According to PBE+D3(BJ), WReS3Se (P3m1) has a unit-cell parameter a of 3.137 angstrom and a c lattice constant of 12.44 angstrom.